Simulation summary

When substitutional Hg on the In site (HgIn) (site 2 of 3) in As$_{4}$In$_{7}$Sb$_{3}$ (R3, #146) (with 14.3% mercury) is calculated with r2SCAN meta-GGA, the calculated gap between the highest occupied and lowest unoccupied levels is 0.000 eV.
We ran DFT-LDA on a neutral vacant Ge site (VGe) (next to 2 Ge, 1 Si and 1 Sn) in Ge$_{3}$Si$_{9}$Sn$_{4}$ (Pm, #6) (32-atom host supercell) and found that its calculated gap between the highest occupied and lowest unoccupied levels is 0.000 eV.
We ran HSE06 hybrid DFT on Ti substituting for Sc in RbScGeBr6 (P312) (1 in 6) and found that its calculated gap between the highest occupied and lowest unoccupied levels is 2.536 eV, its total spin magnetic moment of the cell is 1 μ_B and its largest local spin magnetic moment μ$_{spin}$ is 0.919 μ_B.
When LuN$_{2}$Y (P$\bar{3}$m1, #164) is calculated with DFT (PBEsol), the calculated gap between the highest occupied and lowest unoccupied levels is 0.000 eV.
We ran HISS on Sn2Ge9Si (P3m1) and found that its calculated gap between the highest occupied and lowest unoccupied levels is 0.016 eV.
When a neutral vacant I site (VI) (2-fold site) in I$_{3}$MnRb (P$\bar{1}$, #2) (30-atom host supercell) is calculated with HSE06 hybrid DFT, the calculated gap between the highest occupied and lowest unoccupied levels is 2.237 eV, the total spin magnetic moment of the cell is 1 μ_B and the largest local spin magnetic moment μ$_{spin}$ is 4.649 μ_B.
When substitutional Nb on the Zr site (NbZr) (next to 4 S and 2 Se) in SSeZr (Pm, #6) (on 1 of 8 sublattice sites) is calculated with HSE06+D3(BJ), the calculated gap between the highest occupied and lowest unoccupied levels is 0.000 eV.
When As$_{2}$CuIn$_{3}$Se$_{2}$ (P$\bar{4}$m2, #115) is calculated with r2SCAN meta-GGA, the calculated gap between the highest occupied and lowest unoccupied levels is 0.000 eV.
We ran DD-RSH-CAM on a neutral vacant Se site (VSe) in SeTeTlY (P$\bar{6}$m2, #187) (32-atom host supercell) and found that its calculated gap between the highest occupied and lowest unoccupied levels is 0.776 eV.
When substitutional Cr on the Fe site (CrFe) in Cl$_{4}$FePd (I$\bar{4}$, #82) (on 1 of 4 sublattice sites) is calculated with DFT-LDA (remark: doubtful: the moment doesn't fit the electron count, so bands are partly filled on this k-mesh), the calculated gap between the highest occupied and lowest unoccupied levels is 0.000 eV.
We ran HSE06 hybrid DFT on HgRhF6 (R-3) and found that its calculated gap between the highest occupied and lowest unoccupied levels is 2.050 eV and its largest local spin magnetic moment μ$_{spin}$ is 0.693 μ_B.
We ran DFT (PBEsol) on substitutional Cr on the Pt site (CrPt) in PtS$_{7}$Sn$_{3}$Te (R3m, #160) (on 1 of 4 sublattice sites) and found that its calculated gap between the highest occupied and lowest unoccupied levels is 0.000 eV.